First-principles data

We ran HISS on a substitutional nitrogen impurity (N_O) in an amorphous oxide of In and Ga in the atomic ratio 3:1 (at an O site originally bonded to Ga at 1.84 Å, Ga at 1.88 Å, In at 2.18 Å, Fermi level at the conduction band minimum, against ½N2 and ½O2) (remark: a learned potential made the glass; not checked against measurements, and a related check on crystals missed; one site in one model) and found that its E$_{form}$, charge state +1 is 5.86 eV and its E$_{form}$, charge state -1 is 4.03 eV. When the monoclinic polymorph of HfO$_2$ (space group P21/c) (clamped to the polar phase's (011) plane at 0% biaxial strain, in its own lowest orientation) is calculated with r²SCAN (remark: not checked against measurements), the mean static relative permittivity at constant strain is 24.1, the static permittivity normal to the film (at fixed strain, with its long axis at about 45° to the film's normal, its twofold axis in the film's plane and the normal within its acute angle) is 19.1, the one third of the trace of the optical dielectric tensor is 4.55, the lowest principal static κ at fixed strain is 16.1, the intermediate principal static dielectric constant at constant strain is 25.6 and the largest principal low-frequency dielectric constant, clamped (fixed strain) is 30.6. We ran transition-state theory on rev-vdW-DF2//r²SCAN+rVV10 on the reaction O-[C6H15Si]* + MoCl5 → O-MoCl4* + [C6H15Si]Cl at a full inhibitor layer of butyl(dimethylamino)dimethylsilane (bound by SiMe2(nBu)(NMe2) + H* → SiC6H15* + C2H7N; 2.1 per nm²), less one molecule per cell, on amorphous SiO2 with 4.1 OH per nm² (1.45 nm² cell, gas at 10 Pa) (remark: not checked against measurements; one patch of a glass that a learned potential made; the slab has a lower form; with estimated vibrations) and found that its log k (base 10, k in s⁻¹) for the surface reaction from the adsorbed state at 400 °C is -3.2. When the gas-phase reaction Al(NMe2)(OiPr)2 → Al(NMe2)(OiPr) + OiPr is calculated with a collision-limit estimate on ωB97M-V//PBE0-D3(BJ) (remark: not checked against measurements), the log10 k$_∞$ (s⁻¹), upper bound, 200 °C is -34.2, the log10 k$_∞$ (s⁻¹), upper bound, 300 °C is -24.7 and the log10 k$_∞$ (s⁻¹), upper bound, 400 °C is -18.0. We ran RPBE//rev-vdW-DF2 on the H-transfer step from adsorbed CH$_2$CHCHCH$_2$ to the Ru(10-15) surface, CH$_2$CHCHCH$_2$* → CH$_2$CHCCH$_2$* + H* (remark: not checked against measurements) and found that its reaction energy relative to isolated adsorbed species, without coadsorbate interactions is 0.54 eV. When W(CO)$_6$ on NH-terminated TiN(111), with 1 ML NH in the next-layer N sites (coverage 1.08 per nm², intact) is calculated with vdW-DF2 (remark: not checked against measurements; an idealized termination), the E$_{ads}$ (negative for stable adsorption) is -0.43 eV. We ran LC-ωPBE-D3(BJ)/SMD//B3LYP-D4 on the OH⁻-induced splitting of the Si–N bond of the water-solvated silicon nitride cluster Si(NH$_2$)$_3$-N(SiH$_3$)$_2$ (3 further explicit waters, etchant at 1 mol/L, associative path) (remark: this method missed its lab check) and found that its Gibbs free energy of association of the separated reactants into the reactant complex at 25 °C is 35.3 kJ/mol, its G(TS1) − G(separated reactants) for Si–O formation at 25 °C is 67.1 kJ/mol, its relative Gibbs energy of the intermediate adduct (25 °C, separated reactants taken as zero) is 44.6 kJ/mol, its ΔG$_{TS2}$ relative to the free reactants (Si-N breaking, T = 25 °C) is 67.0 kJ/mol and its free energy of the product complex with respect to the isolated reactants at 25 °C is -13.8 kJ/mol. We ran r²SCAN ΔSCF on HSE06+D3(BJ) geometries on an Al atom (bonded to 4 O at 1.85 to 1.98 Å and 1 Sn at 2.66 Å; 0.6 Å into the amorphous Al2O3 from the interface) in a stack of amorphous Al2O3 on SnO(001) (remark: atoms' shifts narrowly missed their lab check; one small model of the interface; the frozen core made Al's shifts 12% off in test molecules) and found that its ΔE$_B$(Al 2p) referenced to the average line position inside the a-Al$_2$O$_3$ layer is 0.09 eV. We ran HSE06 + Boltzmann transport with a constant mean free path on TaH$_2$ (space group Fm-3m, no. 225) (r2SCAN structure) (remark: not checked against measurements) and found that its three-axis average of the transverse orbital MR at a field-mean free path product of 100 T nm is 0.47 %, its three-axis average of the transverse orbital MR at a field-mean free path product of 1000 T nm is 16 %, its orbital magnetoresistance with field parallel to current (average of three axes, B times mean free path = 100 T nm) is 0.11 % and its orbital magnetoresistance with field parallel to current (average of three axes, B times mean free path = 1000 T nm) is 3.9 %. We ran GGA-PBEsol on La$_2$MgCu$_2$ (space group P4/mbm, no. 127) (r2SCAN structure) and found that its resistivity–mean free path product for transport along a, constant-λ approximation is 16.0 ×10⁻¹⁶ Ω m², its ρ₀λ product along c (constant mean free path approximation) is 15.2 ×10⁻¹⁶ Ω m² and its resistivity-mean free path product ρλ in the constant-λ approximation (from the orientationally averaged conductivity) is 15.7 ×10⁻¹⁶ Ω m². We ran transition-state theory on r²SCAN+rVV10 on the reaction C6H6N* + H2O → aniline + OH* at a full inhibitor layer of aniline (bound by aniline + OH* → C6H6N* + H2O; 2.7 per nm²) on amorphous TiO$_2$ with 4.1 OH per 100 Å² of surface (1.46 nm² cell, gas at 10 Pa) (remark: this method missed its lab check on layers' densities and losses; a lower path may exist; one patch of a glass that a learned potential made) and found that its Arrhenius activation energy at 250 °C, relative to the adsorbed state is 0.44 eV, its base-10 logarithm of the Arrhenius A factor for reaction from the adsorbed precursor state in s⁻¹ at 250 °C is 12.6, its log k (base 10, k in s⁻¹) for the surface reaction from the adsorbed state at 250 °C is 8.3, its log10 of the backward rate constant (s⁻¹) at 250 °C is 5.5 and its log10 γ (γ = reaction probability per collision) at 250 °C is -1.7. When the band of the symmetric C-H stretch of CH3 bonded to Si (3 modes per cell) at the reacting site after the step Si-H* + SiMe3(NMe2) → Si-SiMe3* + HNMe2 on dimerized Si(100) slab (2×1 reconstruction, one terminal H per dimer atom) (1.2 nm² cell) is calculated with GGA-PBEsol (remark: the product may have lower forms), the ⟨d⟩ of the stretching bonds is 1.104 Å. We ran r²SCAN+rVV10//rev-vdW-DF2 on CH$_3$CCH on Si-terminated TaSi$_2$(10-12) (remark: the same calculation in rev-vdW-DF2 missed its lab check on binding energies) and found that its harmonic-oscillator adsorption free energy at 10 Pa, 200 °C is -1.35 eV, its harmonic-oscillator adsorption free energy at 10 Pa, 300 °C is -1.08 eV and its harmonic-oscillator adsorption free energy at 10 Pa, 400 °C is -0.81 eV. When the reaction cyclo[CCHCHCHCH]* → CHCHCHCHC* on Al/Rh-terminated RhAl(110) is calculated with r²SCAN+rVV10//rev-vdW-DF2 (remark: not checked against measurements), the reaction energy relative to isolated adsorbed species, without coadsorbate interactions is 0.47 eV. We ran r²SCAN+rVV10 on the reaction B2H6 → H* + B2H5* (dissociative adsorption) on pristine Ir(111) surface (1.02 nm² cell) (remark: other bonds change too) and found that its ΔZPE of reaction (separated reactants → product) is -0.27 eV. When Cu substituting for Ru at the Σ3 (111)[1-10] symmetric tilt grain boundary in CsCl-type RuAl (3.24 solute atoms per nm²) is calculated with r²SCAN + Landauer transport (remark: this method missed its lab check on pure metals' clean boundaries; the solute hardly binds there; the solute's site lies off the boundary plane; the functionals differ widely on the added resistance; may not be converged), the RA_doped − RA_clean is 0.16 fΩ m², the resistance-area product is 1.67 fΩ m², the average reflection probability R is 69.8 % and the ballistic Landauer conductance per unit area is 0.4188 ×10¹⁵ S/m². When a ruthenium-for-aluminum substitution in Ni$_2$Al$_3$ (space group P-3m1, no. 164) (the 2d Al site) is calculated with LAK + defect scattering theory (remark: not checked against measurements), the direction-averaged residual resistivity per atomic percent in the dilute limit is 63.0 μΩ cm per at.%. We ran LAK on r²SCAN geometries on an O atom (bonded to 2 In and 2 Zn; 3.56 Å from the defect) at an O vacancy (charge +2; the missing O was bonded to 1 In and 3 Zn; nearest metals Zn at 1.9 Å, In at 2.1 Å, Zn at 2.2 Å, Zn at 3.1 Å and Zn at 3.2 Å) in a-InZnO (In:Zn = 1:1) (remark: such values missed their lab check; a learned potential made the glass) and found that its oxygen-17 quadrupolar coupling C_Q is 1.02 MHz. When the gas-phase dissociation MoCpMe(CO)⁻ → MoCp(CO)⁻ + CH3 is calculated with ωB97M-V//ωB97X-D3(BJ) (remark: not checked against measurements; a ground state's spin is unsure), the ΔE of dissociation at 0 K is 2.88 eV. When wurtzite AlN with B on 16.7% of the cation sites and Y on 16.7% of the cation sites (stress-free, one quasi-random Al32B8Y8N48 cell) is calculated with DFT-LDA (remark: the same calculation in HSE06 missed its lab check), the calculated energy band gap (counting any defect levels) is 2.33 eV. We ran ωB97M-V/SMD//B3LYP-D4 on the aqueous cleavage of the Si-O bond of Si(OSiH3)2F-OSiH3 (a cluster model of SiO2) by water (helped by F⁻) (3 further explicit waters, etchant at 1 mol/L, associative path) (remark: this method missed its lab check) and found that its contribution of the gas-phase electronic energy to Δ‡G at T = 25 °C is -80.8 kJ/mol, its continuum solvation contribution to the Gibbs energy of activation at 25 °C is 58.1 kJ/mol, its ZPE part of the Gibbs barrier (25 °C) is 2.7 kJ/mol, its thermal enthalpy contribution to the Gibbs free energy of activation at 25 °C is -8.5 kJ/mol and its −TΔS contribution to ΔG‡ at 25 °C is 76.5 kJ/mol. When an extra K atom in amorphous La2O3 (charge +1, mean over cells) is calculated with PBEsol on r²SCAN geometries (remark: not checked against measurements; a learned potential made the glass; a lower path may be missing; a saddle is unconfirmed), the energy barrier to migrate 10 Å from the most stable site is 3.02 eV. We ran rev-vdW-DF2//r²SCAN+rVV10 on the Pt(111) surface carrying 3.7 adsorbed chlorine atoms per nm², with no termination before adsorption (0.80 nm² cell) (remark: r2SCAN+rVV10 missed its lab check on level shifts; r2SCAN+rVV10's magnetism here may be an artefact) and found that its electronic work function is 5.67 eV and its work function change upon surface modification is -0.26 eV. We ran rev-vdW-DF2 on the reaction Al(CH3)2* + MoBr4* → Al(CH3)2Br* + MoBr3* on Mo(110) (remark: this method missed its lab check; only an estimate, as no saddle converged; a reactant or product has no intact minimum) and found that its ΔE‡ from the separately adsorbed reactants is 0.79 eV. When the gas-phase reaction Mo(CO)5(thf) → Mo(CO)4(thf) + CO (thf: tetrahydrofuran) is calculated with a collision-limit estimate on ωB97M(2)//PBE0-D3(BJ) (remark: not checked against measurements), the log10 k$_∞$ (s⁻¹), upper bound, 200 °C is 2.4, the log10 k$_∞$ (s⁻¹), upper bound, 300 °C is 5.2 and the log10 k$_∞$ (s⁻¹), upper bound, 400 °C is 7.1. We ran r²SCAN + dilute-defect thermodynamics with r²SCAN vibrations on Al_Ni–Ni_i complex in NiAl (space group Pm-3m, no. 221) (lowest such form found) (remark: not checked against measurements) and found that its log₁₀ of the thermal-equilibrium defect concentration per lattice site at 400 °C at exact stoichiometry is -36.5, its lg c$_d$ at thermal equilibrium, 400 °C, +0.2 at.% Al off stoichiometry, c$_d$ per lattice site is -33.4 and its lg c$_d$ at thermal equilibrium, 400 °C, +0.2 at.% Ni off stoichiometry, c$_d$ per lattice site is -38.0. When a single interstitial Ti atom in a-Ta$_{50}$N$_{32}$O$_{18}$ (relaxed from the largest voids, mean over sites) is calculated with RPBE on r²SCAN geometries (remark: not checked against measurements; a learned potential made the glass; the glass settled further at some sites), the E$_{sol}$ vs. bulk Ti is -0.98 eV. When the etch step *CuF + *F → CuF2(g) (the Cu is an adatom, and takes F from the terrace) on Cu(100) with 3.9×10¹⁴ cm⁻² F adsorbed on the terrace (1.01 nm² cell) is calculated with r²SCAN+rVV10 (remark: not checked against measurements; a higher saddle may lie on the way), the activation energy is 0.22 eV and the reverse reaction barrier with the products still adsorbed is 0.40 eV. When a tungsten-for-niobium substitution in Al$_3$Nb (space group I4/mmm, no. 139) (D022 structure) is calculated with PBEsol + defect scattering theory (remark: not checked against measurements; only the initial slope, as a whole at.% may add far less; may not be converged with the cell's size; spin-orbit coupling would change it), the direction-averaged residual resistivity per atomic percent in the dilute limit is 18.5 μΩ cm per at.%. We ran PBEsol ΔSCF on r²SCAN geometries on a Hf atom (bonded to 5 O at 1.89 to 2.12 Å; 3.5 Å from the defect's centre; 3.4 Å into the amorphous HfO2 from the electrode's outer plane) at La on Hf's site (2.9 Å into the amorphous HfO2 from the electrode's outer plane) in a stack of amorphous HfO$_2$ film with TiN(001) top and bottom electrodes and 5.2 × 10¹⁴ cm⁻² of extra oxygen (remark: atoms' shifts narrowly missed their lab check; one small model of the interface; the stack has a lower, rebuilt form; includes a wider rearrangement of the stack; atoms move off their sites; the shift's zero is unsure by a few tenths of an eV; the frozen core made Hf's shifts 21% too large in test molecules) and found that its ΔBE(Hf 4f) vs. the defect-free a-HfO$_2$ average at 3–5.5 Å from the metal is -0.71 eV, its initial-state contribution to the Hf 4f core-level shift relative to the average line 3 to 5.5 Å from the metal in defect-free amorphous HfO$_2$ is -0.81 eV and its final-state component of the Hf 4f CLS vs. the mean line in defect-free a-HfO$_2$ at 3–5.5 Å from the metal is 0.10 eV. We ran GGA-PBEsol on the band of the antisymmetric Si-N stretch of NH bonded to two Si (mixed with the bend of SiH bonded to three N; bend of NH bonded to two Si; 9 modes per cell) on β-Si3N4(0001) with 6.0 Si-H and 6.0 NH per nm² (1.5 nm² cell) (remark: such values missed their lab check in r2SCAN+rVV10) and found that its intensity-weighted harmonic frequency ΣI_iω_i/ΣI_i is 901 cm⁻¹. We ran r²SCAN on an In atom (bonded to 6 O; to 5 O without the defect; 2.50 Å from the defect) at interstitial H (charge -1; as a hydroxyl; nearest metals In at 2.5 Å, In at 2.7 Å, Zn at 2.7 Å, In at 2.7 Å and In at 2.9 Å) in amorphous InGaZnO4 of low density (5.53 g/cm³) (remark: such values missed their lab check, which had only other elements; a learned potential made the glass; metals trap two of the electrons, and in HSE06 such forms are almost never as stable as charge +1; includes a lasting rearrangement of the glass) and found that its ¹¹⁵In C_Q is -162 MHz and its η (EFG) is 0.66.